Computed values

With WC, we obtain for MoP (space group P-6m2) (-0.8% biaxial strain in the (0001) plane) a density of states within about 0.2 eV of the Fermi level of 0.371 states/eV per atom, a mean Fermi velocity of 6.467 10⁵ m/s, an energy relative to the unstrained cell of 2.052 meV/atom and a mean in-plane stress, positive in tension of -3.136 GPa.

Calculations on monoclinic RbH₂PO₄ (space group P2₁/c) with MACE-MPA-0 (machine-learned potential) yield a formation energy of -2.01 eV/atom. As measured, RbH2PO4 (I-42d) has a formation enthalpy of -1569.7 kJ/mol (298 K).